Calculated properties

With RPBE//rev-vdW-DF2, we obtain for SiHI2 adsorbed on the Si-precovered (13.7 nm⁻²), Co/Si-terminated (100) surface of CoSi (simulation cell of 1.17 nm² in the surface plane) (remark: the same calculation in rev-vdW-DF2 missed its lab check on clean surfaces) a formation energy w.r.t. HI(g) + SiH4(g) + H2(g) of -1.76 eV and a change in adsorption energy relative to the clean surface (positive = weaker binding) of 0.72 eV.
With optB88-vdW//rev-vdW-DF2, we obtain for the reaction Cu(vtms)* → Cu* + vtms* on Cu(111) (vtms: vinyltrimethylsilane, SiC5H12) (remark: the same calculation in rev-vdW-DF2 missed its lab check; DFT didn't follow the whole path) an Ea from the adsorbed reactant of 0.79 eV.
With ωB97M-V/SMD//B3LYP-D4 with no outer waters, we obtain for aqueous [Fe(NO3)2(H2O)3] (pentagonal bipyramidal, quintet, ligand bound by 4 O; ligand, in any protonation state: nitrate) a HOMO energy of -8.827 eV, an E(LUMO) (may correspond to a diffuse state) of 0.495 eV, a continuum-model energy of solvation of -155.2 kJ/mol and an electric dipole moment (μ) of 13.19 D.
Calculations on the reaction Zr* + 4 F* + 4 HI(g) → Zr vacancy + ZrI4(g) + 4 HF(g) at a top Zr atom (originally bonded to 6 F) on (-111)-oriented β-ZrF4 surface (lateral cell area of 1.80 nm²) with RPBE//r2SCAN+rVV10 (remark: r2SCAN+rVV10 missed its lab check on which materials etch) yield an overall reaction energy per removed atom of 1.92 eV.
With RPBE//r2SCAN+rVV10, we obtain for the reaction NiCl2* + N2H4(g) → NiCl2(N2H4)* at the added Ni atom (originally bonded to 3 Ni) on Ni(111) with an adatom (1.30 nm² cell) (remark: not checked against measurements; a state may be metastable) an energy change on ligand uptake of -0.43 eV.
With HSE06 ΔSCF on r2SCAN+rVV10 geometries, we obtain for a C atom (in C2H5O; bonded to 2 H, O and C) of reacted Si(OEt)4 (split into C6H15O3Si (on Hf and O) and C2H5O (on Hf)) on clean m-HfO2(001) (adsorbed at a surface density of 0.95 × 10¹⁴ per cm²) (remark: its lab check passed, but had no case like this; the surface is metastable, as it has a lower form; other products may be lower) a BE(C 1s) relative to E_vac of the surface prior to adsorption (single-line experimental calibration) of 291.83 eV.
With PBEsol, we obtain for random substitution of titanium by niobium in TiSi2 [Fddd, #70] (11.9 defects per 100 lattice sites, i.e. 36% of the Ti sublattice) a shortest Nb–Nb distance of 3.18 Å, a minimum Nb–Ti nearest-neighbor distance of 3.18 Å, a minimum Nb–Si nearest-neighbor distance of 2.56 Å, a shortest Ti–Ti distance of 3.18 Å, a minimum Ti–Si nearest-neighbor distance of 2.52 Å and a shortest Si–Si distance of 2.49 Å.
With DD-r2SCAN, we obtain for S on C's site next to interstitial N in 4H-SiC [P63mc] (on the hexagonal site of C, net spin 1 μB at charge 0 and 0 μB at charge -1, in a metastable form at charge 0) (remark: one charge is never the lowest (negative U)) a (0/-) defect level above the top of the valence band of 1.64 eV and a (0/-) defect level below the bottom of the conduction band of 1.86 eV.
With r²SCAN, we obtain for an In atom (bonded to 5 O and 1 H; to 6 O without the defect; 1.97 Å from the defect) at an O vacancy holding one H (charge +1; as H on metal; the missing O was bonded to 1 In and 2 Ga; nearest metals Ga at 1.7 Å, In at 2.1 Å, Ga at 2.3 Å, Ga at 3.2 Å and Ga at 3.4 Å) in amorphous indium-gallium oxide (1:5 In:Ga) (remark: not checked against measurements; a learned potential made the glass; without the cell's charged background, about 0.2 eV higher per unit of positive charge; with the core hole its sign may differ) an initial-state In 1s core-level binding energy shift relative to the In average in the defect-free film of 0.69 eV and an In 1s binding energy shift in the initial-state approximation, relative to the same atom without the defect of 0.63 eV.
With HSE06-D3(BJ)//r2SCAN+rVV10, we obtain for the reaction Al(CO)* + CO(g) → Al(CO)2* at a top Al atom (originally bonded to 5 F) on amorphous AlF3 (1.39 nm² cell) (remark: not checked against measurements; a state may be metastable; one site of one small amorphous model) an energy change on ligand uptake of 0.19 eV.
With r²SCAN, we obtain for an O atom (bonded to 1 In and 2 Ga; 3.81 Å from the defect) at an O vacancy (charge +2; the missing O was bonded to 2 In and 1 Ga; nearest metals Ga at 2.0 Å, In at 2.4 Å, In at 2.4 Å, Zn at 3.1 Å and Ga at 3.3 Å) in a-In–Ga–Zn–O with cation ratio In:Ga:Zn = 2:1:2 (remark: such values missed their lab check; a learned potential made the glass) a C_Q(¹⁷O) of 5.70 MHz and a quadrupole asymmetry parameter η of 0.40.
With G0W0 from r2SCAN + r2SCAN+rVV10 relaxation energies, we obtain for a Ba-for-Al substitution (BaAl) in ordered AlSb0.5As0.5 [P-4m2, #115] (ordered alloy) (remark: spin-orbit coupling matters here, and is left out; a doubtful quasiparticle; not converged with the cell's size; not checked against measurements) a (0/-) defect level above the top of the valence band of 0.70 eV.
Calculations on the reaction CH3I* → CH3* + I* on Ni/Si-terminated NiSi(010) (axes b < a < c) with r2SCAN+rVV10//rev-vdW-DF2 (remark: the same calculation in rev-vdW-DF2 missed its lab check) yield an Ea from the adsorbed reactant of 0.70 eV and a transition-state energy referenced to the vapour-phase reactant of -0.03 eV.
With TASK, we obtain for an O vacancy near the interface of monoclinic HfO2(001) on amorphous SiO2 (1.5 Å into the monoclinic HfO2 from interface 1) (remark: one site in one model; a lower state of another sort isn't counted; the same calculation in HSE06 missed its lab check) a CTL (+2/+1) relative to the m-HfO2 VBM of 3.09 eV.
With DD-PBE0 on HSE06 geometries, we obtain for Be on Ga's site next to Be on Ga's site in wurtzite GaN [P63mc] (charge -1, spin 1/2, about Cs symmetry, nucleus: Ga with 4 N at 1.93 to 1.96 Å, 1.94 Å from the atom with the most spin, mean of 2 alike) (remark: the isotropic part lacks core polarization) an isotropic hf interaction constant a of ⁶⁹Ga of -103 MHz and a b(⁶⁹Ga) (axial hf term, A∥ = a + 2b) of 1.36 MHz.
Calculations on the first intermediate in the aqueous cleavage of the In-O bond of In(OH)2(H2O)-OIn(OH)2(H2O) (a cluster model of In2O3) by HF with H3O⁺ (3 further explicit waters, etchant at 1 mol/L, its parts already together, a path on which the metal first binds the new group; at this point: with the bond whole and a new group other than water on the metal) with ωB97M-V/SMD//B3LYP-D4 (remark: a structure keeps a stray imaginary mode) yield a WBI of the In–O bond to the leaving group of 0.38, an IAO net charge q(In) of the central atom of 1.62 e, an IAO charge on the leaving O of -0.90 e and an In-F WBO (newly formed bond) of 0.45.
With r²SCAN, we obtain for (Be, Zr)-codoped w-GaN with Be on 4.17% and Zr on 4.17% of cation sites (cell relaxed to zero stress, single Ga44Be2Zr2N48 SQS, all units switched together via the layered hexagonal phase) (remark: the same calculation in r2SCAN+rVV10 missed its lab check; real films switch at far lower fields) an Ec (intrinsic, max. path slope, forward) of 33.3 MV/cm and an intrinsic coercive field for backward switching, from the steepest slope of the energy path of 33.3 MV/cm.
With HSE06, we obtain for the Hf–vacancy complex (HfAl–VAl) in theta-Al2O3 (charge 0, spin 1, on the Al site with 4 O at a mean 1.77 Å and the Al site with 4 O at a mean 1.77 Å, about Cs symmetry, nucleus: Hf with 6 O at 1.83 to 2.28 Å, part of the defect, 3.36 Å from the atom with the most spin) (remark: the ground state is unsure) a Voronoi atomic spin population ρ of 0.000 electrons.
With r²SCAN, we obtain for the Si–vacancy complex (SiAs–VAs) in GaAs (charge 0, C1 symmetry, local vibrational mode: the 3rd highest of 3, mainly a stretch of Ga-Si) a fractional contribution of the defect's silicon atom to the kinetic energy of the mode of 0.73, a fraction of the mode's kinetic energy on a Ga atom 2.41 Å from the defect's Si atom of 0.14, a fraction of the mode's kinetic energy on a Ga atom 2.35 Å from the defect's Si atom of 0.08 and an angular deviation from ⟨110⟩ of the motion of the silicon atom in the defect of 17 degrees.
With PBEsol, we obtain for the band of the bend of CH bonded to two C and Rh (mixed with the C-C stretch of CH bonded to two C and Rh; the highest in wavenumber of 6 such; 2 modes per cell) at the reacting site before the step C5H5* + H* → CpH (earlier: CpH dissociates at a bond to H) on Rh(111) (clean) (lateral cell size 1.0 nm²) (remark: not checked against measurements) an IR band intensity per simulation cell (electric field along the surface normal) of 0.0 km/mol.
With PBEsol, we obtain for Hf0.5Zr0.5O2 (polar orthorhombic Pca2₁) doped with Sr on 6.25% of the cation sublattice and charge-balanced by vacancies on 3.12% of O sites (film orientation (001), biaxial strain +2%, one Hf15Zr15Sr2O62 SQS, switching path: uniform, via Pbcm, oxygen through the cation planes) (remark: the same calculation in r2SCAN+rVV10 missed its lab check; real films switch at far lower fields) an Ec (intrinsic, max. path slope, forward) of 16.7 MV/cm and an intrinsic coercive field for backward switching, from the steepest slope of the energy path of 16.8 MV/cm.
Calculations on the recoil ejection of O from the surface of initially bare cubic TaN(100), then modified (added O: 2.6 per nm²) (oxygen at the very top of the slab, attached through 1 O–Ta bond, recoiling perpendicularly outward, 0 K, 0.77 nm² cell) with RPBE on r2SCAN geometries (remark: not checked against measurements; may be of another electronic state than r2SCAN's) yield a rigid dissociation energy for loss of neutral O (no atoms relaxed) of 8.36 eV.
With PBE0-D3(BJ) on r2SCAN+rVV10 geometries, we obtain for one Ar atom in amorphous phase of Na2Si2O5 (at one cell's bottleneck, in a ring of 3 Na, 3 Si and 6 O atoms, centred 1.04 Å from the nearest atom of the undisturbed glass, closest contact Ar to Na 2.58 Å) (remark: not checked against measurements; a learned potential made the glass; bonds of the glass change) a gas permeation barrier, taken as the maximum insertion energy along the easiest path through the glass with respect to the free gas of 1.86 eV and a diffusion barrier (highest point on the lowest-barrier path through the glass, relative to the lowest-energy site) of 1.90 eV.
Calculations on the dissociation of adsorbed Rh(CH2CHCH2)(CO)2 into adsorbed Rh(CO)2 and CH2CHCH2 on the Al/Rh-terminated RhAl(110) surface already bearing 2.0 CH2CHCH2 per nm² (simulation cell of 1.01 nm² in the surface plane) with harmonic transition-state theory on r2SCAN+rVV10//rev-vdW-DF2 (remark: the same calculation in rev-vdW-DF2 missed its lab check on clean surfaces' barriers; the saddle has no imaginary mode on a rigid slab; the saddle is mainly another motion than the bond's breaking; may be too fast, as any rise to the separated fragments isn't counted) yield a log10 of the forward rate coefficient in s⁻¹ at 200 °C of 6.5, a log10 of the forward rate coefficient in s⁻¹ at 300 °C of 7.7, a log10 of the forward rate coefficient in s⁻¹ at 400 °C of 8.5 and a base-10 logarithm of the reaction probability per incident gas molecule at 300 °C, if not blocked by the layer of 0.0.
Calculations on an In atom (bonded to 6 O; 3.93 Å from the defect) at an O vacancy holding one H (charge -1; as H on metal; the missing O was bonded to 2 In and 2 Zn; nearest metals Zn at 1.9 Å, In at 2.2 Å, In at 2.3 Å, Zn at 2.3 Å and Zn at 3.0 Å) in a-In–Ga–Zn–O with cation ratio In:Ga:Zn = 3:1:1 with r²SCAN (remark: such values missed their lab check, which had only other elements; a learned potential made the glass; it may ionize in a larger cell; metals trap two of the electrons, and in HSE06 such forms are almost never as stable as charge +1; the sign means little, as η is near 1) yield a ¹¹⁵In quadrupolar coupling constant C_Q of 141 MHz and a quadrupole asymmetry parameter η of 0.93.
With HSE06 on r2SCAN geometries, we obtain for a Zn atom (bonded to 4 O; 2.54 Å from the defect) at interstitial H (charge +1; as a hydroxyl; nearest metals Ga at 2.4 Å, Zn at 2.5 Å, Zn at 2.5 Å, Zn at 2.7 Å and Zn at 2.7 Å) in amorphous gallium-zinc oxide (1:2 Ga:Zn) (remark: such values missed their lab check; a learned potential made the glass; includes a lasting rearrangement of the glass) a ⁶⁷Zn quadrupolar coupling constant C_Q of 30.5 MHz.
With r²SCAN, we obtain for Sc at the coincidence interface of Cu(111) with N-terminated TiN(111) (most stable site, one solute atom per 0.66 nm², matched at 4:3 surface cells, rotated by 30°, TiN strained by -2.4% and -2.4%) (remark: an idealized interface, with no sites tried inside the TiN; the two sides sheared, so it depends on the coverage) a shortest Sc-N distance from the solute of 2.07 Å, a shortest Sc-Cu distance from the solute of 2.55 Å, a net atomic charge of the Sc solute (Bader) of 1.68 e and a site volume of the Sc solute from Voronoi tessellation of 11.4 Å^3.
Calculations on the reaction Ir(C2H4)2(Cp)* → Ir(cyclo[CCHCHCHCH])(C2H4)2* + H* on Ir(111) with rev-vdW-DF2 (remark: this method missed its lab check; the barrier may be too low, as DFT didn't follow the whole path; no saddle, as the path falls straight to the products) yield an energy of the highest point on the proposed path relative to the adsorbed reactant of 0.16 eV.
With optB86b-vdW on r2SCAN geometries, we obtain for a Re-for-Nb substitution (ReNb) in Nb4N3 [I4/mmm, #139] (most favorable crystallographically distinct site, rich conditions limited only by the pure elements or spontaneous vacancies, no other intermetallics or compounds included) (remark: not checked against measurements) a solution energy of Re under Nb-rich conditions, relative to bulk Re of 2.06 eV and a solution energy of Re under N-rich conditions, relative to bulk Re of 0.05 eV.
Calculations on the etch step (*Si)(*SiH)2SiI + I(g) → (*SiH)2SiI2 + *Si• (I• breaking the Si-Si back bond) on Si(110) whose top-layer Si atoms each carry one H (lateral cell area of 1.25 nm²) with transition-state theory on r2SCAN+rVV10 (remark: this method missed its lab check on barriers; semilocal DFT tends to lower or remove radicals' barriers) yield a log10 of the unimolecular rate constant in s⁻¹ at 25 °C, adsorbed state to transition state of 0.3, a log10 of the unimolecular rate constant in s⁻¹ at 250 °C, adsorbed state to transition state of 5.8 and a log10 of the unimolecular rate constant in s⁻¹ at 600 °C, adsorbed state to transition state of 8.7.
Calculations on a Ga atom (bonded to 4 O; 3.08 Å from the defect) at an O vacancy holding one H (charge +1; as H on metal; the missing O was bonded to 2 Ga and 1 Zn; nearest metals Ga at 1.7 Å, Zn at 2.0 Å, Ga at 2.5 Å, Zn at 2.9 Å and Ga at 3.1 Å) in amorphous gallium-zinc oxide (2:1 Ga:Zn) with LAK on r2SCAN geometries (remark: such values missed their lab check; a learned potential made the glass; includes a lasting rearrangement of the glass; the sign means little, as η is near 1) yield a C_Q(⁷¹Ga) of 10.1 MHz.
Calculations on a Ga atom (bonded to 5 O; 3.52 Å from the defect) at interstitial H (charge +1; as a hydroxyl; nearest metals Ga at 2.2 Å, Zn at 2.4 Å, Ga at 2.7 Å, In at 2.8 Å and In at 2.9 Å) in a-In–Ga–Zn–O with cation ratio In:Ga:Zn = 1:4:1 with r²SCAN (remark: not checked against measurements; a learned potential made the glass; without the cell's charged background, about 0.2 eV higher per unit of positive charge; with the core hole its sign may differ) yield an initial-state Ga 1s core-level binding energy shift relative to the Ga average in the defect-free film of 0.03 eV and a Ga 1s binding energy shift in the initial-state approximation, relative to the same atom without the defect of 0.09 eV.